Calculated properties

tetragonal intermetallic Sc5Co4In (space group #123); mBEEF (remark: doubtful); net spin moment: 0.16 μB/atom
orthorhombic intermetallic Nb11Cr (space group #65); r2SCAN meta-GGA; atomic volume: 17.5 Å³ per atom
Nb3Cr3Ge2 (space group R32); PET-OMat-S (machine-learned potential); lowest zone-center optical phonon frequency (negative if imaginary): 126.9 cm^-1
monoclinic Mn2GeCl6 (space group #12); r2SCAN+rVV10; directionally averaged hole effective mass (harmonic mean): 1.715 mₑ; highest spin magnetic moment among all atomic sites: 4.566 μB
orthorhombic iron cobalt nickel boride FeCoNi6B4 (space group #38), at p = 8 GPa; r2SCAN meta-GGA; first-shell B bond distance (max.): 2.165 angstrom; ΔV/V: -2.880 %
triclinic Sn2WS4Se2 (space group #1), Cm ordering; DFT-LDA (remark: doubtful: it includes the strain energy of another functional's geometry); energy relative to the C2/m ordering: -20.09 meV atom⁻¹
monoclinic strontium molybdenum fluoride SrMoF6 (space group #12); DFT (PBEsol); unit-cell parameter a: 6.769 angstrom; b: 6.566 angstrom; c lattice constant: 5.467 angstrom; crystallographic density Dx: 4.310 g/cm3; avg. NN distance rNN: 2.019 angstrom; β (conventional cell): 109.3 deg
trigonal cesium potassium sodium antimonide CsKNaSb (space group #164); r2SCAN meta-GGA; lowest zone-center optical phonon frequency (negative if imaginary): 33.76 cm^-1
tetragonal scandium silver oxide ScAg2O4 (space group #88); v2-sregTM (remark: doubtful: a missing or small moment may come from starting with too little spin, or none); electronic density of states near the Fermi level (within about 0.4 eV): 0.510 states/eV per atom
3R-NbS2, at p = 4 GPa; r2SCAN+D3(BJ); electronic density of states near the Fermi level (within about 0.2 eV): 0.886 states/eV per atom; mean magnitude of the group velocity on the Fermi surface: 2.440 10⁵ m/s
ZrW3Si2 (space group Fmm2); MACE-MPA-0 (machine-learned potential); Hill-averaged shear modulus GH: 116.9 GPa; VRH-averaged elastic modulus E: 306.0 GPa; Poisson's ratio νH in the Hill approximation: 0.309; longitudinal acoustic velocity (polycrystalline average): 5.785 km s⁻¹; polycrystalline shear wave velocity: 3.042 km s⁻¹; Debye temperature from elastic constants: 407.9 K
trigonal molybdenum cobalt gallium carbide MoCoGaC (space group #164); HSE06 hybrid DFT; electronic density of states near the Fermi level (within about 0.2 eV): 0.290 states/eV per atom